Calculations on NbPSe in Immm with r2SCAN yield a density of electronic states g(E) within roughly 0.2 eV on either side of the Fermi level of 0.402 states/eV per atom.

With HISS+SOC, we obtain for Al₆NbZr in Cmmm a density of electronic states g(E) within roughly 0.2 eV on either side of the Fermi level of 0.199 states/eV per atom.

With HISS, we obtain for IrY₂Si in Amm2 (+1% [001] uniaxial strain) a density of electronic states g(E) within roughly 0.2 eV on either side of the Fermi level of 0.428 states/eV per atom, an average Fermi velocity of 4.104 10⁵ m/s, an E_strained − E_unstrained of 0.603 meV per atom and a longitudinal stress in uniaxial tension (+) or compression (−) of 0.857 GPa.

Calculations on Rh₂IrMg₆ in P3̄m1 with WC yield a density of electronic states g(E) within roughly 0.2 eV on either side of the Fermi level of 0.324 states/eV per atom.

Calculations on Al₃Cu₂Ti₃ in P3m1 with revTPSS yield a density of electronic states g(E) within roughly 0.2 eV on either side of the Fermi level of 0.633 states/eV per atom, a spin polarisation near the Fermi level of -15.67 % and a largest local spin magnetic moment μ_spin of 0.840 μ_B.

With HSEsol, we obtain for MoWN in Imma a density of electronic states g(E) within roughly 0.2 eV on either side of the Fermi level of 0.384 states/eV per atom.

With rVV10, we obtain for Zr3S3Se2Te in P3m1 a density of electronic states g(E) within roughly 0.2 eV on either side of the Fermi level of 0.224 states/eV per atom.

With HSE06, we obtain for Cu2HgPbSe2Te2 in Fmm2 a density of electronic states g(E) within roughly 0.2 eV on either side of the Fermi level of 0.099 states/eV per atom.

Calculations on ScZrRhCu in F-43m (+0.75% biaxial strain in the (001) plane) with LDA (VWN) yield a density of electronic states g(E) within roughly 0.2 eV on either side of the Fermi level of 0.775 states/eV per atom and an average Fermi velocity of 3.793 10⁵ m/s.

With OFR2, we obtain for PbSn₂Si in I4̄2d (+1% [110] uniaxial strain) a density of electronic states g(E) within roughly 0.2 eV on either side of the Fermi level of 0.066 states/eV per atom.

Calculations on Ni₃Ge in P6₃/mmc with PBEsol+SOC yield a density of electronic states g(E) within roughly 0.2 eV on either side of the Fermi level of 0.665 states/eV per atom.

Calculations on V4WRu in P4/mmm with PBEsol yield a density of electronic states g(E) within roughly 0.2 eV on either side of the Fermi level of 0.587 states/eV per atom, a shear modulus (VRH average) of 94.18 GPa, a Young's modulus (Voigt–Reuss–Hill average) of 250.8 GPa, an elastic stiffness constant C11 of 419.4 GPa, an elastic stiffness constant C12 of 170.6 GPa and an elastic stiffness constant C13 of 156.8 GPa.

Calculations on Ti₄C₂PSe in P6̄m2 with LDA yield a density of electronic states g(E) within roughly 0.2 eV on either side of the Fermi level of 0.425 states/eV per atom.

Calculations on Cu₂MoWTa₄ in Amm2 with r2SCAN yield a density of electronic states g(E) within roughly 0.2 eV on either side of the Fermi level of 0.728 states/eV per atom.

Calculations on Mg2Cu3Sb in R-3m with LDA (VWN) yield a density of electronic states g(E) within roughly 0.2 eV on either side of the Fermi level of 0.270 states/eV per atom.

Calculations on 2H-TaS₂ (uniaxial ε_[11̄00] = +3%, ε⊥ = 0) with rVV10 yield a density of electronic states g(E) within roughly 0.2 eV on either side of the Fermi level of 0.869 states/eV per atom, an E_strained − E_unstrained of 10.09 meV per atom and a longitudinal stress in uniaxial tension (+) or compression (−) of 5.303 GPa.

With r2SCAN, we obtain for RuYSi in P4/nmm a density of electronic states g(E) within roughly 0.2 eV on either side of the Fermi level of 0.588 states/eV per atom.

With r²SCAN+SOC, we obtain for purple plague (AuAl2) in Fm-3m (+2.4% biaxial strain in the (001) plane) a density of electronic states g(E) within roughly 0.2 eV on either side of the Fermi level of 0.286 states/eV per atom and an average Fermi velocity of 10.55 10⁵ m/s.

With HSE06, we obtain for MoP in Fm3̄m a density of electronic states g(E) within roughly 0.2 eV on either side of the Fermi level of 0.904 states/eV per atom and an average Fermi velocity of 5.590 10⁵ m/s.

Calculations on Pd₇Co in Fm3̄m with PBEsol yield a density of electronic states g(E) within roughly 0.2 eV on either side of the Fermi level of 1.606 states/eV per atom, a spin polarisation near the Fermi level of -48.50 % and a largest local spin magnetic moment μ_spin of 2.194 μ_B.

With LDA, we obtain for VNbTaN₃ in Amm2 a density of electronic states g(E) within roughly 0.2 eV on either side of the Fermi level of 0.152 states/eV per atom.

Calculations on SnPt₇ in Fm3̄m with PBEsol yield a density of electronic states g(E) within roughly 0.2 eV on either side of the Fermi level of 1.096 states/eV per atom, a shear modulus (VRH average) of 59.27 GPa, a Young's modulus (Voigt–Reuss–Hill average) of 165.1 GPa, an elastic stiffness constant C11 of 321.6 GPa, an elastic stiffness constant C12 of 224.5 GPa and an elastic stiffness constant C44 of 67.74 GPa.

Calculations on Al₂Ga₂N₃Sb in Amm2 with PBEsol+D3(BJ) (remark: doubtful) yield a density of electronic states g(E) within roughly 0.2 eV on either side of the Fermi level of 0.244 states/eV per atom.

With HSE06, we obtain for GdYIr3Ga in R3m (at 4 GPa) a density of electronic states g(E) within roughly 0.2 eV on either side of the Fermi level of 0.348 states/eV per atom, a spin polarisation near the Fermi level of 7.59 % and a largest local spin magnetic moment μ_spin of 7.097 μ_B.